First-principles data

Ti2RhPt (space group P4/mmm); r2SCAN; unscreened plasma energy of the conduction electrons 4.99 eV; lowest of the three principal unscreened plasma energies 4.93 eV; lowest volume plasmon energy Ep 12.12 eV; −Re(ε)/Im(ε) at a wavelength of 633 nm 0.16; opaque-surface solar absorptance α_sol 40 %; VLT (10 nm film) 22 %
AgTe2Se3 (space group Immm); r²SCAN+rVV10; spectral extent of optical hyperbolicity 0.00 eV; average interband contribution to Im(ε) in the 800–2500 nm range 58
C54 titanium disilicide; r2SCAN; per-atom electron population of the occupied Ti(3d) states 3.2; occupied Ti 3d band center relative to the Fermi level -1.90 eV; per-atom electron population of the occupied Si(3p) states 2.8; occupied Si 3p band center relative to the Fermi level -4.00 eV
PtGaO2 (space group R-3m); r2SCAN; magnitude of the O quadrupole coupling constant 3.66 MHz; highest O NQR frequency 1.10 MHz
ScTaCoRu (space group P4mm); r2SCAN; C11 322 GPa; C12 113 GPa; C13 94.8 GPa; C33 256 GPa; C44 81.5 GPa; C66 85.0 GPa
Ca3FeN3 (space group Cmcm); r²SCAN shifted to the HSE06 gap; a-axis refractive index at 589 nm 2.34; refractive index nb at 589 nm 2.41; index of refraction along c at a wavelength of 589 nm 2.52
V3MoGa2C2 (space group P3m1); r2SCAN; bulk modulus K 193 GPa
gamma′-Cu3Al; r2SCAN; C11 282 GPa; C12 80.4 GPa; C13 97.7 GPa; C22 221 GPa; C23 150 GPa; C33 211 GPa